Simulation summary

Crystal & Symmetry & Case & Theory & Result & experimental value \\
\hline
indium(II) telluride & P6$_{3}$/mmc & under uniaxial strain of +0.8% in the [11$\bar{2}$0] direction & PBE+D3(BJ) & unit-cell parameter c 17.55 Å; theoretical density 5.658 g/cm^3; mean nearest-neighbor separation 2.825 Å; minimum distance from Te to its nearest neighbors 2.860 Å; maximum first-shell bond length around tellurium 2.863 Å; avg. transverse strain ε$_{T}$ -0.199 % & unstrained InTe (I4/mcm): density = 6.29 g/cm³ (298 K) \\
Mg2Ge2N3Cl3 & R3 & +1.2% biaxial strain in the (10-10) plane & DFT-PBEsol & unit-cell parameter c 17.48 Å; theoretical density 3.689 g/cm^3; mean nearest-neighbor separation 2.109 Å; minimum distance from Mg to its nearest neighbors 2.117 Å; maximum first-shell bond length around magnesium 2.611 Å; ε$_{⊥}$ (normal to the (10$\bar{1}$0) plane) -0.594 % & - \\
δ′-dititanium nitride & - & -1.5% biaxial strain parallel to (100) & DFT-PBEsol & unit-cell parameter c 8.649 Å; theoretical density 5.016 g/cm^3; mean nearest-neighbor separation 2.019 Å; minimum distance from N to its nearest neighbors 2.018 Å; maximum first-shell bond length around nitrogen 2.079 Å; ε$_{⊥}$ (normal to the (100) plane) 0.877 % & unstrained Ti2N (P42/mnm): density = 4.913 g/cm³ (X-ray density); unstrained Ti2N (δ', I41/amd): a = 4.14, c = 8.805 Å (298 K, nominal composition, outside single-phase range) \\
intermetallic Fe$_{6}$Co$_{6}$PtNi & P4mm & +1% biaxial strain parallel to (100) & DFT-PBE & unit-cell parameter c 20.50 Å; theoretical density 9.413 g/cm^3; mean nearest-neighbor separation 2.461 Å; minimum distance from Ni to its nearest neighbors 2.477 Å; maximum first-shell bond length around nickel 2.484 Å; ε$_{⊥}$ (normal to the (100) plane) -1.312 % & - \\